crystal & space group & system & method & remark & result \\
\hline
Mg2CuGaSe4 & Ama2 & - & PBEsol & - & ΔE_f -0.8 eV/atom \\
h-boron nitride & - & [1-100] axis strained by +1.5%, remaining dimensions unchanged & rev-vdW-DF2 & doubtful & directionally averaged hole effective mass (harmonic mean) 0.972 m₀ \\